Computed values

## a single Cu adatom on Cu(111) with Pt in a quarter of its top layer
transition-state theory on RPBE with r2SCAN+rVV10's prefactor results
remark: not checked against measurements; the added element's arrangement is assumed
hopping rate per path in the easiest direction at 25 °C: 6e+09 s⁻¹
hopping rate per path in the easiest direction at 100 °C: 2e+10 s⁻¹
hopping rate per path in the easiest direction at 250 °C: 7.9e+10 s⁻¹